{"formula": "monoclinic ZrO2", "case": "hydrogen at an interstitial site complexed with a lanthanum atom occupying a zirconium lattice site (H_i–La_Zr), charge -1, spin 1/2, about C1 symmetry, nucleus: Zr with 7 O at 2.09 to 2.27 Å, 3.32 Å from the atom with the most spin", "xc": "PBEsol on HSE06 geometries", "remark": "hardly checked against measurements for such a metal; this charge is never the stable one; much of the isotropic part may be the PAW potential's error; the isotropic part is numerically unsure by about 3 MHz; the orbital term is left out, and may be large; the isotropic part lacks core polarization", "⁹¹Zr Fermi contact term A_iso [MHz]": 19.1}
{"formula": "dehydrated a-SiO2 (strained, exposed Si sites, 1.4 free OH nm⁻²)", "case": "C atom (bonded to 2 H, N and C; one of 4 alike) of intact adsorbed Hf(NEtMe)4, coverage 0.69 × 10¹⁴ cm⁻²", "xc": "PBEsol ΔSCF on r2SCAN+rVV10 geometries", "remark": "not checked against measurements; one small patch, and a learned potential made the glass; the surface is metastable, as it has a lower form; at best metastable, as a reacted form is lower", "C 1s chemical shift referenced to the carbon atom bonded to 2 H, N and C in the free tetrakis(ethylmethylamido)hafnium molecule [eV]": 0.16}
{"formula": "zinc-blende CdTe", "sg": "F-43m", "case": "Ge on Cd's site, net spin 1 μB at charge +1 and 0 μB at charge 0", "xc": "HSE06", "remark": "such energies were too low in their lab check", "vertical transition energy for radiative electron capture, initial charge state +1 [eV]": 0.49, "optical ionization energy (vertical) for electron detrapping from charge 0 [eV]": 1.06, "vertical emission energy for radiative hole capture at charge state 0 [eV]": 0.45, "E_abs for hole photoemission to the valence band from q = +1 (vertical) [eV]": 1.03}
{"formula": "WSi2", "sg": "I4/mmm", "case": "vacancy-mediated migration of iridium, Ir_Si + V_Si start, lowest-energy pair with Ir on the W site, rich limits from the elemental phases or spontaneous vacancy formation, competing phases ignored", "xc": "RPBE on r2SCAN geometries", "remark": "the same calculation in r2SCAN missed its lab check; may not be converged with the cell's size; an upper bound; sensitive to the numerical settings; diffusion in real samples may be far faster", "W-rich activation energy for diffusion via equilibrium vacancies [eV]": 1.66, "Si-rich activation energy for diffusion via equilibrium vacancies [eV]": 2.11}
{"formula": "CoSi2", "sg": "Fm-3m", "case": "cleavage fracture on a (111) plane decorated with Zr_Co substitutional defects, fluorite-type structure, 2.05 Zr per nm² (1 per 4 primitive surface cells), charge-neutral cell, cleaved between atomic planes 1.53 Å apart, Si-terminated on both sides", "xc": "r2SCAN", "unrelaxed cleavage energy at full separation [J m-2]": 3.168}
{"formula": "gas-phase reaction Mo(OH)3Cl + H2O → Mo(OH)4 + HCl", "xc": "PBE0-D3(BJ)//ωB97X-D3(BJ)", "remark": "the same calculation in ωB97M-V missed its lab check on transition metals' reaction enthalpies", "H(products) − H(reactants) at 298 K [kJ mol⁻¹]": 75.9}
{"formula": "GaP", "case": "phosphorus vacancy (VP), spin-polarized, total moment 0 μB at charge state +3 and 1 μB at charge state +2", "xc": "HISS", "remark": "one charge is never the lowest (negative U); such values missed their lab check", "full width at half maximum of the emission band at 0 K for electron capture at charge +3 [eV]": 0.15}
{"formula": "otherwise hydrogen-terminated Si(001) 2x1 surface with rebonded SB-type steps", "case": "reaction CH3* + H* → CH4(g) (recombinative desorption) at the two atoms of the upper terrace's last dimer (Si-CH3 and Si-H), 4.73 nm² simulation cell", "xc": "rev-vdW-DF2//r2SCAN+rVV10", "remark": "not checked against measurements; a bare dimer is flat rather than buckled in some state", "reaction energy including product desorption [eV]": 1.68, "energy of reaction to the adsorbed products (desorption not included) [eV]": 1.54, "energy needed to release the adsorbed product into the gas phase [eV]": 0.14}